## TiO$_{2}$(110) (rutile, initially clean) following 1:2 O-to-Br exchange of 2.6 O/nm², 1.15 nm² surface cell
r²SCAN+rVV10 results
remark: a rebuilt layer, which a real surface needn't reach; sensitive to the slab's thickness
VBM of the upper half of the slab vs. vacuum: -7.45 eV
lowest empty level of the top half of the slab, measured from vacuum: -5.86 eV